Computed values

CsInBr$_{2}$ [C2/c, no. 15] / r2SCAN / unit-cell parameter a: 10.51 Å / lattice parameter b: 9.575 Å / c: 8.155 Å / density: 3.987 g/cc / mean NN distance: 3.104 Å / conventional unit-cell parameter β: 124.1 °
Ba$_{2}$LaTaO$_{6}$ [C2/m, no. 12], phosphorus at the oxygen position (4-fold site), 1/24 substitution / r2SCAN / unit-cell parameter a: 10.64 Å / lattice parameter b: 6.214 Å / c: 6.241 Å / mean shortest interatomic distance from the doping site: 2.502 Å / lattice volume change on a per-atom basis: 2.131 %
NbSn$_{2}$S$_{6}$, antimony at the tin position in a sheet, 1/8 substitution / r2SCAN / unit-cell parameter a: 6.382 Å / vertical distance between the top and bottom atoms: 2.850 Å / ⟨d⟩ from the doped site to its 6 NNs: 2.637 Å / areal strain based on area per atom: 0.509 %
FeCo$_{4}$ [P$\bar{6}$m2, no. 187], nickel at the iron position, 16.7% Ni doping / PBEsol / unit-cell parameter a: 2.460 Å / c: 20.02 Å / ⟨d⟩ from the doped site to its 12 NNs: 2.459 Å / lattice volume change on a per-atom basis: 1.254 %
Pb4CdTe5 [C2/m], Bi substituting for Pb (site 2 of 2), 1 in 12 / PBEsol (remark: doubtful: the k-mesh, or the interpolation on it, may be too coarse) / unit-cell parameter a: 7.684 Å / lattice parameter b: 4.516 Å / c: 18.67 Å
CaAu$_{6}$Si$_{2}$ [P4/mmm, no. 123] / r2SCAN / unit-cell parameter a: 4.388 Å / c: 8.563 Å
In$_{3}$Se [R$\bar{3}$m, no. 166] / r2SCAN / unit-cell parameter a: 3.980 Å / c: 23.42 Å / density: 6.566 g/cc / mean NN distance: 2.969 Å / minimum distance between any two atoms: 2.921 Å
MgCu$_{2}$SnS$_{4}$ [I$\bar{4}$2m, no. 121], silver at the copper position, 25% Ag doping / HSE06 / unit-cell parameter a: 5.599 Å / c: 11.04 Å / ⟨d⟩ from the doped site to its 4 NNs: 2.526 Å / lattice volume change on a per-atom basis: 3.503 %